We ran PET-OMat-S+D3(BJ) (machine-learned potential) on Ga4C2SSe (space group I-4, No. 82) (remark: without LO-TO splitting) and found that its maximum zone-center phonon frequency (no LO-TO splitting) is 691 cm⁻¹.
When SiCl2F3I (space group Cmce, No. 64) (at a pressure of 1 GPa) is calculated with PET-MAD-S 1.6+D3(BJ) (machine-learned potential) (remark: without LO-TO splitting), the maximum zone-center phonon frequency (no LO-TO splitting) is 1021 cm⁻¹.